DFT-r2SCAN gives MoIr3 in P63/mmc a bulk modulus B$_0$ of 366 GPa.